Relaxed structures from a DFT study of S on C's site next to interstitial C in SiC (P63mc)

They can include metastable forms and reference structures, such as a clean host or a free molecule. Learned potentials proposed many of the starting structures, and made any amorphous part.

A periodic cell (C80SSi80, charge +3, net moment 0.5 μB), relaxed in HSE06:
161
Lattice="-6.1558 10.6622 0 7.6948 -2.6655 -10.0772 -12.3116 -5.3311 0" pbc="T T T"
Si -3.09 -5.338 -10.057
Si 0 -5.32 -10.068
Si 1.545 -2.665 -10.066
Si -1.542 -2.643 -10.05
Si -9.227 0 -10.075
Si -6.161 0.008 -10.072
Si -3.082 0.013 -10.074
Si 4.613 2.643 -10.074
Si -3.067 5.324 -10.066
C 3.06 -0.089 -8.268
C -6.141 -5.396 -8.247
C -3.081 -5.34 -8.176
C -4.57 -2.655 -8.224
C -1.53 -2.66 -8.174
C 1.537 -2.692 -8.189
C 4.62 -2.693 -8.204
C -9.225 -0.01 -8.173
C -6.157 0 -8.174
C -3.082 0.004 -8.187
C -0.004 -0.005 -8.187
C -10.771 2.643 -8.204
C -7.692 2.665 -8.193
C -4.622 2.671 -8.2
C -1.553 2.664 -8.195
C 1.479 2.677 -8.241
C -6.155 5.323 -8.187
C -3.071 5.32 -8.185
C 0.001 5.32 -8.197
C -7.704 -2.732 -7.975
Si -5.98 -3.666 -7.668
Si 2.871 1.633 -7.704
Si -4.603 -6.26 -7.564
Si -3.05 -3.561 -7.553
Si 0.001 -3.569 -7.553
Si -4.61 -0.883 -7.557
Si -1.543 -0.887 -7.551
Si 1.513 -0.938 -7.564
Si 4.615 -0.93 -7.593
Si -9.234 1.787 -7.561
Si -6.149 1.797 -7.555
Si -3.087 1.781 -7.56
Si -0.036 1.769 -7.556
Si -7.69 4.439 -7.553
Si -4.613 4.443 -7.555
Si -1.538 4.434 -7.555
Si 1.532 4.442 -7.563
Si -3.077 7.09 -7.558
Si 0.002 7.09 -7.564
Si -7.688 -0.834 -7.524
Si -7.732 -3.247 -6.05
C -9.447 -3.817 -5.874
C -6.03 -3.701 -5.792
C -7.698 -6.25 -5.688
C -3.085 -3.547 -5.663
C 1.491 -0.975 -5.671
C -10.752 -0.884 -5.67
C -4.63 -0.885 -5.665
C -1.544 -0.89 -5.664
C -12.308 1.764 -5.667
C -6.131 1.842 -5.663
C -3.08 1.779 -5.666
C -0.003 1.776 -5.661
C -9.255 1.852 -5.672
C -10.764 4.42 -5.675
C -1.533 4.434 -5.66
C -7.695 4.454 -5.662
C -4.606 4.459 -5.662
C -6.171 7.085 -5.663
C -3.078 7.095 -5.663
C -7.67 -0.594 -5.581
Si -6.133 -5.408 -5.051
Si -10.755 -2.676 -5.052
Si 3.019 -0.129 -5.067
Si -4.621 -2.66 -5.046
Si -1.538 -2.667 -5.042
Si -3.07 0.002 -5.044
Si -0.003 -0.013 -5.044
Si -9.313 0.148 -5.007
Si -6.069 0.117 -4.998
Si -10.789 2.682 -5.037
Si -7.694 2.695 -5.035
Si -4.594 2.701 -5.036
Si -1.538 2.66 -5.038
Si -9.236 5.334 -5.045
Si -6.155 5.327 -5.035
Si -3.068 5.33 -5.038
Si -0.002 5.323 -5.037
Si -4.636 7.945 -5.034
Si -1.539 7.968 -5.043
S -8.148 -1.962 -4.555
C -9.235 -5.323 -3.183
C -4.623 -2.659 -3.162
C -3.073 -0.001 -3.162
C 0.009 -0.006 -3.157
C -7.697 2.68 -3.151
C -12.317 5.346 -3.173
C -9.24 5.338 -3.16
C -7.69 7.998 -3.158
C -10.751 -2.666 -3.15
C -12.31 0.005 -3.141
C -6.136 0.036 -3.129
C -9.25 0.054 -3.114
C -13.851 2.664 -3.148
C -10.785 2.688 -3.15
C -4.605 2.679 -3.145
C -1.536 2.663 -3.148
C -6.151 5.335 -3.144
C -3.073 5.332 -3.144
C -4.613 7.986 -3.142
C -7.664 -2.536 -2.976
Si -10.773 -4.442 -2.522
Si -7.696 -4.44 -2.55
Si -12.309 -1.78 -2.528
Si -3.066 -1.778 -2.531
Si -6.075 -1.714 -2.452
Si -13.856 0.888 -2.51
Si -10.791 0.927 -2.501
Si -7.69 0.921 -2.498
Si -4.591 0.905 -2.519
Si -1.531 0.878 -2.535
Si -15.388 3.553 -2.521
Si -12.322 3.565 -2.516
Si -9.238 3.567 -2.519
Si -6.154 3.561 -2.525
Si -3.069 3.563 -2.519
Si -10.773 6.228 -2.525
Si -7.699 6.224 -2.532
Si -4.609 6.214 -2.51
Si -6.151 8.879 -2.522
Si -9.306 -1.707 -2.405
C -13.857 6.241 -0.654
C -10.772 -4.442 -0.628
C -12.309 -1.781 -0.633
C -9.258 -1.756 -0.56
C -6.138 -1.769 -0.591
C -13.861 0.882 -0.589
C -10.774 0.907 -0.62
C -7.691 0.89 -0.611
C -4.608 0.866 -0.644
C -1.536 0.865 -0.649
C -6.158 3.548 -0.635
C -3.075 3.546 -0.607
C -15.389 3.558 -0.625
C -12.322 3.562 -0.623
C -9.237 3.557 -0.626
C -10.778 6.222 -0.634
C -7.708 6.221 -0.646
C -4.609 6.208 -0.592
C -9.232 8.873 -0.637
C -6.149 8.872 -0.626
Si -4.625 2.626 -0.051
Si -12.293 0.001 -0.025
Si -3.073 -0.02 -0.015
Si -1.528 2.629 -0.043
Si -7.699 2.667 0.001
Si -15.39 5.338 -0.007
Si -12.316 5.342 -0.01
Si -9.241 5.331 -0.008
Si -6.185 5.33 -0.039
Si -7.695 7.989 -0.01
Si -6.153 10.648 -0.014

A periodic cell (C80SSi80, charge +1, net moment 1 μB), relaxed in HSE06:
161
Lattice="-6.1558 10.6622 0 7.6948 -2.6655 -10.0772 -12.3116 -5.3311 0" pbc="T T T"
Si -3.113 -5.34 -10.026
Si -0.011 -5.331 -10.036
Si 1.543 -2.654 -10.041
Si -1.552 -2.635 -10.025
Si -7.71 2.65 -10.049
Si -4.608 2.656 -10.05
Si -3.062 5.322 -10.039
C -6.151 -5.385 -8.253
C -9.262 0.013 -8.257
C -6.123 0.02 -8.26
C 3.07 -0.049 -8.258
C 1.506 2.675 -8.253
C -3.095 -5.345 -8.154
C -7.684 -2.686 -8.158
C -4.576 -2.659 -8.246
C -1.533 -2.65 -8.154
C 1.538 -2.668 -8.166
C 4.614 -2.68 -8.205
C -3.073 0.004 -8.195
C 0.001 0.002 -8.19
C -10.778 2.65 -8.198
C -7.705 2.654 -8.17
C -4.608 2.663 -8.172
C -1.542 2.663 -8.193
C -6.159 5.324 -8.158
C -3.069 5.32 -8.164
C -0.001 5.323 -8.201
Si -6.034 -3.636 -7.696
Si -7.691 -0.791 -7.718
Si 2.976 1.707 -7.706
Si -4.621 -6.249 -7.555
Si -3.064 -3.557 -7.552
Si -4.61 -0.888 -7.589
Si 1.531 -0.899 -7.56
Si 4.613 -0.907 -7.592
Si -9.245 1.771 -7.559
Si -6.15 1.781 -7.562
Si -3.074 1.776 -7.552
Si -0.009 1.777 -7.565
Si -1.533 4.434 -7.551
Si 1.539 4.439 -7.584
Si -3.077 7.101 -7.553
Si -0.004 7.096 -7.567
Si 0.001 -3.557 -7.541
Si -1.536 -0.878 -7.546
Si -7.7 4.433 -7.539
Si -4.614 4.439 -7.543
Si -7.643 -2.75 -5.98
C -9.304 -3.63 -5.859
C -7.682 -0.782 -5.881
C -6.058 -3.627 -5.832
C -7.694 -6.229 -5.693
C -3.08 -3.552 -5.66
C -10.76 -0.895 -5.681
C -4.619 -0.895 -5.69
C -1.535 -0.882 -5.659
C 1.541 -0.895 -5.667
C -12.312 1.767 -5.672
C -9.243 1.77 -5.664
C -6.151 1.775 -5.667
C -3.073 1.773 -5.663
C 0.014 1.784 -5.666
C -10.781 4.427 -5.664
C -7.7 4.436 -5.652
C -4.615 4.439 -5.656
C -1.531 4.436 -5.661
C -6.157 7.104 -5.656
C -3.077 7.103 -5.664
Si -6.163 -5.345 -5.069
Si -10.742 -2.663 -5.054
Si -4.625 -2.665 -5.064
Si -6.151 -0.004 -5.075
Si 3.086 -0.011 -5.074
Si -1.538 7.987 -5.052
Si -1.539 -2.664 -5.045
Si -9.236 -0.006 -5.044
Si -3.077 -0.004 -5.049
Si 0.008 0.006 -5.045
Si -10.777 2.657 -5.044
Si -7.7 2.656 -5.041
Si -4.613 2.663 -5.044
Si -1.532 2.661 -5.044
Si -9.242 5.327 -5.043
Si -6.158 5.326 -5.039
Si -3.074 5.326 -5.046
Si 0.006 5.324 -5.044
Si -4.618 7.99 -5.045
S -8.034 -2.154 -4.118
C -9.227 -5.31 -3.168
C -4.648 -2.671 -3.159
C -12.308 0 -3.152
C -6.183 -0.029 -3.156
C -3.089 -0.011 -3.164
C 0.005 0.001 -3.16
C -13.851 2.669 -3.162
C -10.778 2.678 -3.161
C -7.699 2.66 -3.154
C -4.623 2.657 -3.158
C -1.543 2.658 -3.158
C -12.323 5.347 -3.169
C -9.245 5.332 -3.156
C -6.16 5.33 -3.154
C -3.079 5.326 -3.16
C -7.703 7.996 -3.163
C -4.621 7.996 -3.159
C -10.764 -2.667 -3.133
C -9.252 0.027 -3.107
C -7.698 -2.694 -2.597
Si -10.775 -4.441 -2.51
Si -12.321 -1.784 -2.529
Si -3.085 -1.786 -2.532
Si -13.854 0.886 -2.538
Si -10.782 0.919 -2.515
Si -7.706 0.894 -2.499
Si -4.628 0.877 -2.539
Si -1.544 0.876 -2.539
Si -3.082 3.548 -2.538
Si -15.395 3.558 -2.542
Si -12.308 3.561 -2.54
Si -9.235 3.556 -2.526
Si -6.163 3.55 -2.534
Si -10.78 6.218 -2.517
Si -7.704 6.22 -2.536
Si -4.617 6.215 -2.535
Si -6.165 8.886 -2.539
Si -7.692 -4.53 -2.412
Si -6.088 -1.753 -2.376
Si -9.345 -1.718 -2.313
C -1.544 0.867 -0.652
C -12.301 3.566 -0.65
C -6.169 8.884 -0.652
C -10.773 -4.443 -0.613
C -12.319 -1.783 -0.635
C -13.852 0.887 -0.638
C -10.771 0.906 -0.628
C -7.695 0.882 -0.604
C -4.622 0.87 -0.649
C -6.162 3.548 -0.644
C -3.082 3.545 -0.641
C -15.395 3.556 -0.648
C -9.232 3.555 -0.631
C -10.781 6.221 -0.62
C -7.708 6.222 -0.649
C -4.616 6.212 -0.636
C -9.24 8.873 -0.635
C -6.127 -1.763 -0.519
C -9.292 -1.748 -0.477
C -13.856 6.183 -0.543
Si -4.625 2.641 -0.053
Si -13.837 2.679 -0.054
Si -4.634 8.002 -0.053
Si -12.298 0.005 -0.041
Si -3.083 -0.014 -0.019
Si -0.006 -0.01 -0.012
Si -1.543 2.637 -0.05
Si -10.771 2.676 -0.008
Si -7.697 2.666 -0.003
Si -9.237 5.33 -0.007
Si -6.176 5.332 -0.05
Si -3.075 5.32 -0.035
Si -7.699 7.992 -0.016

A periodic cell (C80SSi80, charge +2), relaxed in HSE06:
161
Lattice="-6.1558 10.6622 0 7.6948 -2.6655 -10.0772 -12.3116 -5.3311 0" pbc="T T T"
Si -9.221 0 -10.072
Si -6.187 -0.05 -10.072
Si -3.075 -0.017 -10.068
Si 0.026 -0.012 -10.065
Si 3.085 0.014 -10.074
Si -7.735 2.657 -10.074
Si 1.584 2.669 -10.07
Si -0.045 -5.316 -10.028
Si 1.512 -2.588 -10.025
Si 4.665 -2.571 -10.029
Si -4.864 2.502 -9.975
Si -1.296 2.525 -9.974
Si 0.06 5.355 -10.024
C -3.072 5.347 -8.298
C -6.157 -5.329 -8.194
C -3.075 -5.339 -8.197
C -7.697 -2.662 -8.196
C -4.612 -2.664 -8.185
C -1.53 -2.658 -8.197
C 1.538 -2.639 -8.159
C 4.624 -2.641 -8.165
C -9.228 -0.002 -8.183
C -6.159 -0.007 -8.185
C -3.072 0.001 -8.189
C 0.007 0.008 -8.178
C 3.077 0.012 -8.186
C -10.771 2.667 -8.19
C -7.698 2.657 -8.189
C -4.633 2.651 -8.164
C -1.519 2.66 -8.161
C 1.548 2.669 -8.18
C -6.167 5.332 -8.169
C 0.023 5.333 -8.162
Si -4.618 -6.22 -7.572
Si -6.167 -3.558 -7.587
Si -3.058 -3.562 -7.591
Si -7.697 -0.894 -7.552
Si -4.614 -0.883 -7.565
Si -1.53 -0.887 -7.555
Si 4.608 -0.877 -7.557
Si -9.239 1.773 -7.554
Si -3.074 1.768 -7.553
Si -7.693 4.431 -7.562
Si -4.602 4.467 -7.592
Si -1.544 4.473 -7.588
Si -3.076 7.109 -7.578
Si 0 -3.544 -7.549
Si 1.547 -0.874 -7.534
Si -6.179 1.761 -7.529
Si 0.03 1.772 -7.52
Si 3.087 1.781 -7.548
Si 1.552 4.442 -7.537
Si 0.005 7.118 -7.549
C -7.722 -6.234 -5.676
C -6.178 -3.579 -5.697
C -3.044 -3.578 -5.701
C -9.225 -3.55 -5.65
C -10.765 -0.889 -5.65
C -7.688 -0.891 -5.656
C -4.607 -0.883 -5.658
C -1.535 -0.881 -5.661
C -12.31 1.78 -5.659
C -9.23 1.774 -5.658
C -6.151 1.771 -5.655
C -3.073 1.789 -5.672
C -10.772 4.436 -5.67
C -7.673 4.422 -5.681
C -4.609 4.448 -5.689
C -1.542 4.454 -5.687
C -6.161 7.116 -5.656
C -3.085 7.1 -5.681
C 1.538 -0.879 -5.649
C 0.009 1.783 -5.644
Si -4.608 -2.695 -5.217
Si -6.192 -5.369 -5.102
Si -9.2 5.299 -5.102
Si -6.146 5.335 -5.053
Si -3.079 5.331 -5.051
Si -1.553 7.98 -5.053
Si -10.763 -2.661 -5.028
Si -7.686 -2.662 -5.037
Si -1.538 -2.653 -5.04
Si -9.229 -0.002 -5.032
Si -6.157 0.001 -5.04
Si -3.061 0.019 -5.045
Si 0.004 0.006 -5.028
Si 3.074 0.004 -5.033
Si -10.772 2.656 -5.04
Si -7.688 2.656 -5.043
Si -4.612 2.677 -5.047
Si -1.533 2.686 -5.048
Si 0.001 5.332 -5.046
Si -4.615 7.999 -5.046
C -4.632 -3.065 -3.405
C -12.309 0.007 -3.156
C -6.166 0.066 -3.161
C -3.035 0.111 -3.167
C -13.884 2.623 -3.161
C -7.677 2.664 -3.157
C -4.615 2.687 -3.156
C -1.521 2.712 -3.161
C -12.409 5.201 -3.2
C -9.16 5.24 -3.2
C -6.16 5.346 -3.158
C -3.088 5.328 -3.162
C -4.619 8 -3.156
C -9.233 -5.329 -3.145
C -10.762 -2.663 -3.143
C -7.655 -2.66 -3.132
C -9.225 -0.001 -3.141
C 0.004 0.012 -3.142
C -10.77 2.654 -3.141
C -7.72 8.026 -3.137
Si -10.798 5.884 -2.835
Si -7.704 -4.451 -2.516
Si -10.769 -4.438 -2.517
Si -12.298 -1.757 -2.521
Si -9.236 -1.777 -2.511
Si -13.865 0.863 -2.527
Si -10.772 0.876 -2.519
Si -7.703 0.92 -2.519
Si -4.609 0.924 -2.511
Si -1.5 0.963 -2.522
Si -15.395 3.547 -2.522
Si -12.359 3.463 -2.53
Si -9.202 3.498 -2.526
Si -6.149 3.57 -2.523
Si -3.076 3.566 -2.524
Si -7.689 6.235 -2.521
Si -4.614 6.225 -2.528
Si -6.139 8.895 -2.515
Si -6.294 -1.59 -2.395
Si -2.904 -1.54 -2.398
C -4.571 -2.304 -2.283
S -10.784 6.127 -0.658
C -10.778 -4.437 -0.627
C -12.304 -1.759 -0.626
C -9.249 -1.775 -0.621
C -13.856 0.866 -0.63
C -10.77 0.89 -0.625
C -7.704 0.915 -0.626
C -4.613 0.898 -0.612
C -1.51 0.941 -0.628
C -12.34 3.496 -0.628
C -9.212 3.523 -0.626
C -15.384 3.55 -0.625
C -6.151 3.564 -0.625
C -3.077 3.558 -0.629
C -13.878 6.224 -0.616
C -7.664 6.236 -0.618
C -4.603 6.227 -0.631
C -6.126 8.892 -0.622
C -6.291 -1.665 -0.533
C -9.071 9.016 -0.531
Si -10.757 8.273 -0.224
Si -12.31 -5.319 0
Si -10.782 -2.662 -0.005
Si -13.838 -2.635 -0.004
Si -12.308 0.003 -0.002
Si -9.232 0.006 -0.003
Si -3.079 5.324 -0.005

A periodic cell (C80SSi80), relaxed in HSE06:
161
Lattice="-6.1558 10.6622 0 7.6948 -2.6655 -10.0772 -12.3116 -5.3311 0" pbc="T T T"
Si -3.086 -5.319 -10.073
Si -0.012 -5.323 -10.073
Si -6.184 -0.054 -10.073
Si -9.205 -0.001 -10.068
Si -3.072 -0.01 -10.072
Si -7.736 2.66 -10.074
Si 4.691 -2.558 -10.006
Si -1.319 2.542 -9.982
Si 0.097 5.366 -10.003
Si -4.884 2.481 -9.941
C -3.059 5.35 -8.298
C -6.159 -5.324 -8.198
C -3.08 -5.325 -8.186
C -7.711 -2.664 -8.205
C -4.621 -2.658 -8.19
C -1.535 -2.661 -8.194
C 1.541 -2.666 -8.2
C -9.226 -0.003 -8.177
C -6.166 -0.007 -8.185
C -3.071 0.002 -8.195
C 0.008 0 -8.188
C 3.076 0.002 -8.192
C -10.773 2.672 -8.187
C -7.706 2.661 -8.185
C -1.52 2.656 -8.156
C 1.541 2.667 -8.187
C -6.158 5.33 -8.197
C 4.627 -2.626 -8.143
C -4.656 2.639 -8.128
C 0.039 5.328 -8.141
Si -4.622 -6.211 -7.561
Si -6.178 -3.555 -7.584
Si 0.005 -3.554 -7.566
Si -3.075 -3.544 -7.56
Si -4.616 -0.878 -7.565
Si -1.531 -0.889 -7.557
Si 1.545 -0.896 -7.558
Si 3.072 1.772 -7.559
Si -7.693 4.443 -7.564
Si -4.592 4.47 -7.599
Si -1.545 4.475 -7.589
Si -3.069 7.096 -7.589
Si -7.699 -0.899 -7.548
Si 4.613 -0.869 -7.538
Si -9.244 1.777 -7.549
Si -6.194 1.759 -7.51
Si -3.08 1.764 -7.545
Si 0.023 1.767 -7.525
Si 1.556 4.436 -7.528
Si 0.005 7.12 -7.543
C -7.711 -6.219 -5.657
C -9.259 -3.561 -5.67
C -6.209 -3.567 -5.723
C -3.077 -3.535 -5.663
C -7.7 -0.894 -5.655
C -4.612 -0.865 -5.686
C -1.532 -0.881 -5.667
C 1.536 -0.893 -5.665
C -12.308 1.784 -5.654
C -9.241 1.78 -5.655
C -3.078 1.778 -5.662
C -7.689 4.442 -5.678
C -4.612 4.443 -5.686
C -1.54 4.45 -5.683
C -10.78 4.451 -5.668
C -6.152 7.107 -5.675
C -3.076 7.1 -5.683
C -10.767 -0.892 -5.643
C -6.173 1.773 -5.641
C -0.001 1.777 -5.649
Si -6.18 -5.332 -5.055
Si -4.677 -2.661 -5.13
Si -9.226 5.337 -5.075
Si -6.151 5.332 -5.05
Si -3.079 5.33 -5.054
Si -4.606 7.989 -5.051
Si -7.727 -2.677 -5.045
Si -1.522 -2.651 -5.039
Si -9.234 0.001 -5.027
Si -6.156 -0.006 -5.034
Si -3.068 -0.003 -5.033
Si 0.005 -0.001 -5.031
Si 3.067 -0.002 -5.035
Si -10.776 2.676 -5.034
Si -7.703 2.672 -5.035
Si -4.621 2.667 -5.044
Si -1.542 2.679 -5.046
Si 1.531 2.665 -5.025
Si -0.002 5.335 -5.044
Si -1.547 7.992 -5.047
C -5.049 -2.784 -3.378
C -7.834 -2.68 -3.16
C -12.312 0.011 -3.153
C -6.162 0.007 -3.155
C -3.026 0.043 -3.15
C -13.855 2.639 -3.156
C -7.699 2.676 -3.15
C -4.622 2.653 -3.153
C -1.539 2.698 -3.16
C -12.357 5.265 -3.161
C -9.218 5.334 -3.198
C -6.161 5.336 -3.154
C -3.085 5.321 -3.161
C -7.554 8.026 -3.165
C -4.565 7.989 -3.162
C -9.247 -5.341 -3.146
C -10.816 -2.66 -3.143
C -9.241 0.007 -3.142
C 0.017 0.012 -3.142
C -10.772 2.673 -3.139
Si -10.794 6.233 -2.785
Si -6.32 -1.774 -2.575
Si -7.715 -4.455 -2.531
Si -10.773 -4.432 -2.516
Si -12.327 -1.757 -2.52
Si -9.299 -1.774 -2.515
Si -13.862 0.874 -2.528
Si -10.775 0.897 -2.52
Si -7.696 0.899 -2.523
Si -4.601 0.864 -2.511
Si -1.509 0.941 -2.521
Si -15.369 3.544 -2.524
Si -12.335 3.522 -2.528
Si -9.23 3.567 -2.537
Si -6.153 3.558 -2.528
Si -3.089 3.551 -2.528
Si -4.614 6.218 -2.532
Si -7.703 6.263 -2.529
Si -6.062 8.893 -2.521
Si -2.738 -1.628 -2.356
C -4.109 -2.655 -2.227
C -6.243 -1.733 -0.674
C -10.778 -4.428 -0.621
C -12.305 -1.751 -0.625
C -9.251 -1.775 -0.622
C -13.862 0.862 -0.63
C -10.769 0.895 -0.626
C -7.696 0.895 -0.63
C -4.6 0.881 -0.614
C -1.495 0.958 -0.627
C -15.374 3.549 -0.624
C -12.345 3.484 -0.619
C -9.208 3.529 -0.63
C -6.15 3.558 -0.627
C -3.082 3.552 -0.632
S -10.846 6.086 -0.573
C -13.889 6.209 -0.617
C -7.668 6.249 -0.616
C -4.606 6.225 -0.634
C -6.086 8.895 -0.62
C -8.967 9.07 -0.468
Si -10.67 8.271 -0.354
Si -12.305 -5.317 0.001
Si -13.835 -2.629 -0.003
Si -12.307 0.009 0
Si -9.232 0 -0.004
Si -6.166 0.009 -0.009
Si -7.67 2.643 0
Si -4.612 2.662 -0.003
Si -6.123 5.334 -0.001
Si -3.087 5.319 -0.009

A periodic cell (C80SSi80, charge +1, net moment 1 μB), relaxed in HSE06:
161
Lattice="-6.1558 10.6622 0 7.6948 -2.6655 -10.0772 -12.3116 -5.3311 0" pbc="T T T"
Si -0.037 -5.314 -10.063
Si 7.65 -2.658 -10.076
Si 1.529 -2.607 -10.066
Si 4.638 -2.585 -10.071
Si -6.22 -0.082 -10.073
Si -3.079 0.004 -10.07
Si 3.078 0.009 -10.075
Si -7.86 2.635 -10.055
Si 4.619 2.646 -10.074
Si -1.375 2.658 -10.062
Si 1.6 2.661 -10.071
Si 3.066 5.314 -10.071
Si -2.955 5.559 -10.048
Si -5.101 2.359 -9.85
C -6.158 -5.325 -8.188
C -3.081 -5.333 -8.192
C -7.699 -2.673 -8.183
C -4.619 -2.661 -8.19
C -1.54 -2.662 -8.193
C 1.534 -2.655 -8.182
C 4.612 -2.652 -8.184
C -9.245 -0.008 -8.179
C -6.182 -0.013 -8.181
C -3.082 0.001 -8.192
C -0.005 0.005 -8.19
C 3.074 0.003 -8.184
C -7.737 2.645 -8.169
C -10.792 2.664 -8.187
C -1.543 2.671 -8.192
C 1.544 2.661 -8.181
C -6.161 5.33 -8.192
C -3.066 5.331 -8.201
C 0.002 5.334 -8.191
C -4.684 2.618 -8.095
Si -4.623 -6.221 -7.564
Si -6.158 -3.553 -7.555
Si -3.078 -3.551 -7.568
Si -0.004 -3.549 -7.558
Si -4.624 -0.885 -7.564
Si -1.54 -0.888 -7.558
Si 1.535 -0.881 -7.551
Si 4.614 -0.878 -7.551
Si -3.08 1.765 -7.557
Si -7.702 4.431 -7.567
Si -4.628 4.443 -7.573
Si -1.527 4.446 -7.557
Si -0.01 7.112 -7.552
Si -7.715 -0.907 -7.542
Si -6.228 1.738 -7.475
Si -9.269 1.765 -7.537
Si 0.005 1.775 -7.548
Si 3.078 1.773 -7.544
Si 1.534 4.436 -7.549
Si -3.082 7.127 -7.549
C -7.696 -6.217 -5.658
C -9.233 -3.557 -5.65
C -6.153 -3.553 -5.661
C -3.074 -3.552 -5.678
C -10.776 -0.891 -5.657
C -4.619 -0.868 -5.68
C -1.542 -0.887 -5.666
C 1.534 -0.888 -5.661
C -12.317 1.779 -5.658
C -3.076 1.784 -5.669
C -0.001 1.778 -5.659
C -10.765 4.438 -5.672
C -7.674 4.427 -5.687
C -4.609 4.441 -5.681
C -1.536 4.446 -5.668
C -6.156 7.106 -5.667
C -3.081 7.109 -5.663
C -7.7 -0.899 -5.647
C -9.247 1.771 -5.647
C -6.178 1.764 -5.617
Si -6.149 -5.338 -5.052
Si -4.613 -2.64 -5.081
Si -9.204 5.318 -5.096
Si -6.145 5.328 -5.051
Si -10.773 -2.667 -5.032
Si -7.694 -2.676 -5.024
Si -1.537 -2.665 -5.045
Si -12.311 0.002 -5.037
Si -9.24 -0.006 -5.028
Si -6.163 -0.011 -5.021
Si -3.077 0.01 -5.047
Si -0.004 0 -5.039
Si 3.071 -0.004 -5.037
Si -10.78 2.666 -5.033
Si -7.709 2.663 -5.024
Si -4.618 2.666 -5.041
Si -1.537 2.672 -5.04
Si -3.074 5.33 -5.045
Si -4.621 7.997 -5.04
Si -1.543 7.998 -5.037
C -9.244 -5.341 -3.152
C -4.596 -2.609 -3.206
C -3.072 0.022 -3.161
C -0.006 0.001 -3.153
C -4.613 2.669 -3.155
C -1.534 2.677 -3.153
C -12.267 5.324 -3.153
C -9.15 5.302 -3.227
C -6.129 5.326 -3.164
C -3.07 5.33 -3.159
C -7.687 7.998 -3.152
C -4.618 7.993 -3.153
C -10.772 -2.666 -3.144
C -7.689 -2.678 -3.122
C -12.307 0.005 -3.149
C -9.231 -0.003 -3.142
C -6.154 -0.001 -3.14
C -13.855 2.666 -3.147
C -10.772 2.667 -3.138
C -7.692 2.665 -3.142
Si -10.618 6.276 -2.72
Si -7.711 -4.464 -2.515
Si -10.786 -4.444 -2.519
Si -12.309 -1.77 -2.519
Si -9.235 -1.779 -2.513
Si -6.147 -1.775 -2.518
Si -3.052 -1.744 -2.537
Si -13.849 0.883 -2.525
Si -10.769 0.889 -2.516
Si -7.694 0.89 -2.517
Si -4.614 0.896 -2.52
Si -1.537 0.906 -2.524
Si -15.399 3.548 -2.52
Si -12.315 3.549 -2.524
Si -9.226 3.555 -2.53
Si -6.149 3.556 -2.521
Si -3.075 3.557 -2.522
Si -7.649 6.219 -2.528
Si -4.602 6.216 -2.523
Si -6.15 8.889 -2.521
C -10.187 6.47 -0.855
S -11.828 6.456 -0.777
C -10.857 -4.434 -0.626
C -12.31 -1.76 -0.625
C -9.248 -1.764 -0.623
C -6.146 -1.704 -0.612
C -2.983 -1.659 -0.638
C -13.86 0.848 -0.629
C -10.772 0.901 -0.623
C -7.707 0.909 -0.624
C -4.618 0.909 -0.623
C -1.542 0.933 -0.63
C -15.417 3.535 -0.62
C -12.371 3.463 -0.616
C -9.24 3.576 -0.632
C -6.152 3.557 -0.625
C -3.082 3.552 -0.626
C -14.089 6.183 -0.59
C -7.577 6.225 -0.627
C -4.584 6.213 -0.626
C -6.142 8.896 -0.626
Si -10.789 -2.661 -0.001
Si -13.846 -2.641 0
Si -12.306 0.004 0
Si -9.239 0.012 0
Si -7.695 2.676 -0.001
Si -7.656 8.008 -0.003
